Calculated properties

- a-InGaZnO4 at a low density of 5.53 g/cm³, O atom (bonded to 3 In; 2.70 Å from the defect) at an O vacancy (charge +2; the missing O was bonded to 2 In and 1 Ga; nearest metals In at 2.5 Å, Ga at 3.0 Å, In at 3.0 Å, Zn at 3.1 Å and In at 3.3 Å): LAK on r2SCAN geometries (remark: such values missed their lab check; a learned potential made the glass) NQCC C_Q for ¹⁷O 5.65 MHz
- amorphous SiO2 with 4.1 OH groups per square nanometer, reaction O-H* + O-Zr(NMe2)3* → (O)2Zr(NMe2)2* + HNMe2 (later ligand exchange; following O-H* + Zr(NMe2)4 → O-Zr(NMe2)3* + HNMe2; the grafted Zr is bonded to one O of the surface), lateral cell area of 1.45 nm²: HSE06-D3(BJ)//r2SCAN+rVV10 (remark: r2SCAN+rVV10 missed its lab check on barriers; may be largely strain; one patch of a glass that a learned potential made) activation barrier 0.16 eV